First-principles data

| Formula | System | Functional | Remark | In 3d5/2 relative binding energy (substrate line set to zero) [eV] |
|---|---|---|---|---|
| hydroxylated bixbyite In2O3(111), with 3.4 bridging OH per nm² | surface In atom (bonded to 5 O, and to O of the adsorbate; 1.7 Å below the adsorbate-free surface's top heavy atom; one of 2 alike) beside reacted acetic acid (split into C2H3O2 (on In) and H (on O)), coverage 0.56 per nm² | PBEsol ΔSCF on r²SCAN+rVV10 geometries | other products may be lower | 0.32 |